Computed values

compound	space group	functional	magnetic moment [Bohr magnetons per atom]
GaCu2BaSe4	I-42m	DFT (r2SCAN)	0.03
Cu2YbNaF8	I422	DFT (r2SCAN)	0.08
YSc6Zr2	P-6m2	DFT (r2SCAN)	0.09
HgPt4Eu	F-43m	DFT (r2SCAN)	0.00
NpCl4	I41/amd	r2SCAN+U	0.60
Np2BrCl8	C2/m	r2SCAN+rVV10	0.45
SrLa2Bi2	P4/mbm	r2SCAN+rVV10	0.00
Ca3Ce2UN6	C2/m	DFT (r2SCAN)	0.00
V3O4F2	C2/m	r2SCAN+U	0.33
Cu2Pt3Ni	P4/mmm	DFT (r2SCAN)	0.00
CeLaTl2S4	P2/m	r2SCAN+rVV10	0.12
Ba4Sr3Mg2	C2/m	DFT (r2SCAN)	0.00